According to DFT-r2SCAN, Sc2SiGeO7 in P21 has a mean interatomic distance between silicon and its 4 nearest neighbouring atoms of 1.633 Å and a mean interatomic distance between germanium and its 4 nearest neighbouring atoms of 1.739 Å.

At the DFT-HSE06 level, Au4Pd3Sc2 in C2/m shows a ΔEf of -0.77 eV atom⁻¹.

According to EV93, Nb2TiPtS8 in P3m1 has a D(E) averaged from about 0.4 eV below to about 0.4 eV above EF of 0.359 states/eV per atom.

According to DFT-r2SCAN, TaTlSe3 in Pnma has a ΔEf of -0.77 eV atom⁻¹.

According to DFT-r2SCAN, Tl2K4Rb2SeCl7 in P1 (middle pair) has a pair binding energy (negative = bound) of -1.197 eV.

At the DFT-PBEsol level, Sn_Ni in NiPt2Fe in P4/mmm (1 in 8) shows a substitution energy E_sub of -0.05 eV.

At the DFT (LDA) level, a (10-11) slab of trigonal dilithium hexafluorozirconate (9.5 Å film) shows an electron affinity of 3.64 eV.

At the optB88-vdW level, Ti11Sb5 in C2 shows a D(E) averaged from about 0.4 eV below to about 0.4 eV above EF of 1.113 states/eV per atom.

According to DFT-PBEsol, neutral Ge_i in Ge7Si3C4 in Cm (42-atom cell, from the pure elements) has a formation energy E_f of 0.96 eV.

According to DFT-r2SCAN, Zn_Ga in cadmium gallium oxide (CdGa2O4) in P-42m (1 in 8) has a substitution energy E_sub of 3.36 eV.

According to DFT-HSE06, BaPd2Ge in P63/mmc has a D(E) averaged from about 0.4 eV below to about 0.4 eV above EF of 0.476 states/eV per atom.

According to optB88-vdW, the (100) surface of Y2IrGe in P21/m (10.7 Å film) (remark: doubtful: it includes the strain energy of another functional's geometry) has a surface energy of 1.28 J m-2.

At the DFT-HSE06 level, neutral Va_C (site 2 of 2) in WHfC in P31m (27-atom cell, from the pure elements) (remark: doubtful: it includes the strain energy of another functional's geometry) shows a formation energy E_f of 2.78 eV.

At the DFT-r2SCAN level, AlTi2HfN in Cmcm shows a D(E) averaged from about 0.2 eV below to about 0.2 eV above EF of 0.475 states/eV per atom.

At the DFT (LDA) level, Cs2BrClF12 in R-3 shows a cell volume per atom of 14.6 Å3/atom.

At the r²SCAN-L level, MgCdZn3Te5 in Cm shows a computed minimum vertical band gap of 1.596 eV.

According to r²SCAN+D3(BJ), a nanosheet of MoWSSe3 in P2/m (1 layer) has a ΔEf of -0.68 eV atom⁻¹.

According to DFT (LDA), the (110) surface of Zr4TiZn in P4/mmm (4.4 Å film) has a computed band gap Eg of 0.00 eV.

At the DFT-PBEsol level, Se substituting for Te in Ag3GaTe4 in I-42m (1 in 16) shows a D(E) averaged from about 0.4 eV below to about 0.4 eV above EF of 0.552 states/eV per atom.

According to DFT-HSE06, In substituting for Mg (next to 2 Ga, 8 Mg and 2 Zn) in Mg6ZnGa in Fmmm (1 in 24) has a substitution energy E_sub of -0.12 eV.

According to DFT-PBEsol, TaMo3Ge4Si4 in Pm has a D(E) averaged from about 0.4 eV below to about 0.4 eV above EF of 0.214 states/eV per atom.

According to DFT-PBEsol, Zn2Cd3SeTe4 in P1 has an a-axis length of 4.407 Å, a lattice constant b of 7.629 Å, a lattice parameter c of 9.886 Å, a D_calc of 5.788 g/cm³, a mean NN distance of 2.615 Å and a mean interatomic distance between selenium and its 4 nearest neighbouring atoms of 2.608 Å.

According to DFT-r2SCAN, neutral Va_O (next to 1 Au and 2 Mn) in AuMnO3 in P21/m (30-atom cell) (remark: not the ground state) has a mean outward relaxation of the nearest neighbours around the defect of -0.125 Å and a maximum displacement of a host atom from its unrelaxed position of 0.453 Å.

According to DFT-HSE06, Sb_Te (next to 1 Cd and 3 Zn) in Zn2HgCd3Te6 in Pm (1 in 12) has a computed largest gap near EF of 0.979 eV and a computed energy gap between occupied and unoccupied states of 0.000 eV.